DFT (PBE) predicts that the (11$\bar{2}$0) facet of potassium bismuth disulfide (KBiS$_{2}$) (space group R$\bar{3}$m, No. 166) (10.4 Å thick layer) has an EA of 3.15 eV.

HSE06@PBE predicts that the (010) surface of In2GaAl2P5 (space group Cm) (4.0 Å film) has an EA of 3.40 eV.

DFT (PBEsol) predicts that a 2D slab of BiSbTe$_{3}$ has an EA of 4.50 eV.

PBE0@PBE gives the (010) surface of InGa2AlP4 (space group Cm) (7.9 Å film) an EA of 3.50 eV.